Simulation summary

Crystal	Space group	Method	Spin moment at the Cr site [Bohr magnetons]	measured
chromium(II) chloride	Pnnm	HSE06	3.44	ordered moment = 3.86 μB (distorted rutile, for Cr)